MACE-MPA-0 (machine-learned potential) run on tetragonal CuNi2Zr [I4/mmm], neutral zirconium antisite on the nickel site, 32-atom cell, from the pure elements finished: ΔE_f = 1.74 eV
HSE06 run on tetragonal Zn3Mg2S4Se [I-4m2], (100) surface, 7.8 Å film finished: conduction band minimum below the vacuum level = 3.18 eV
HISS run on rhombohedral YBr3 [R-3], 2D sheet, 2 layers finished: computed bandgap = 5.82 eV
PBEsol run on trigonal TiSiC2 [P3m1], (11-20) surface, 8.1 Å film finished: computed bandgap = 0.98 eV